With r2SCAN+U, we obtain for KNa2FeO3 (Pnma) a computed direct gap Eg^dir of 3.24 eV.